{"compound": "gas-phase dissociative ionization e⁻ + AlMe2(CH2tBu) → AlMe(CH2tBu) + CH3⁺ + 2 e⁻", "method": "CCSD(T)//ωB97X-D3(BJ)", "remark": "not checked against measurements", "thermodynamic threshold (T = 0 K) [eV]": 13.33}
{"compound": "gas-phase dissociative electron attachment e⁻ + Mo(acac) → Mo⁻ + acac", "system": "acac: acetylacetonato", "method": "CCSD(T)//ωB97X-D3(BJ)", "remark": "not checked against measurements; a ground state's spin is unsure", "thermodynamic threshold (T = 0 K) [eV]": 2.44}